Computed values

compound & space group & method & remark & bulk-to-shear modulus ratio & longitudinal acoustic velocity [km s⁻¹] & transverse speed of sound [km s⁻¹] & average sound velocity [km s⁻¹] & Debye temperature θ_D [K] & κ_min [W/m-K] \\
\hline
CoTa2S6 & C2/m & r2SCAN+rVV10 & - & 1.76 & 3.74 & 2.13 & 2.37 & 264 & 0.62 \\
ordered ZnGa2.5Al0.5 & Immm, orthorhombic & r2SCAN meta-GGA & metallic, and in good metals electrons carry most of the heat & 7.29 & 3.53 & 1.20 & 1.37 & 160 & 0.51 \\